Computed values

Calculations on a Ga atom (bonded to 4 O; 3.32 Å from the defect) at an O vacancy holding two H (charge +2; as one H on metal and a hydroxyl; the missing O was bonded to 3 In and 1 Zn; nearest metals In at 1.8 Å, Zn at 2.0 Å, In at 2.4 Å, In at 2.6 Å and Ga at 3.5 Å) in amorphous InGaZnO4 with DFT (r2SCAN) (remark: not checked against measurements; a learned potential made the glass; includes a lasting rearrangement of the glass; without the cell's charged background, about 0.2 eV higher per unit of positive charge; with the core hole its sign may differ) yield an initial-state Ga 1s core-level binding energy shift relative to the Ga average in the defect-free film of 0.01 eV and an initial-state contribution to the Ga 1s binding energy shift, referenced to the same atom with no defect present of 0.20 eV.